PBE0-D3(BJ)/SMD//B3LYP-D4 predicts that Si-N bond scission by aqueous HF in Si(NH2)(OH)2-NHSiH3 (a model cluster for Si3N4) (associative pathway, 3 additional explicit waters, etchant concentration 1 mol/L) (remark: this method missed its lab check) has a Gibbs energy of the product complex relative to the separated reactants (25 °C) of -68.5 kJ/mol.
HSE06 gives arsenic substituting for zirconium in polar orthorhombic O2Zr (remark: this method missed its lab check) a highest stable charge of 1 e and a lowest stable charge of -1 e.
r²SCAN+rVV10//rev-vdW-DF2 gives the reaction Ta(cyclo[CCHCHCHCH])(Cp)* → Ta(Cp)* + cyclo[CCHCHCHCH]* on Si-terminated TaSi2(10-12) (remark: the same calculation in rev-vdW-DF2 missed its lab check) an activation barrier from the adsorbed reactant of 1.03 eV.
PBEsol predicts that Pca2₁ ZrO2 with 3.12% Ge on the cation sites (fully relaxed, single Zr31GeO64 SQS) (remark: not checked against measurements) has a lattice constant a of 5.266 Å, a lattice constant b of 5.042 Å and a lattice constant c of 5.065 Å.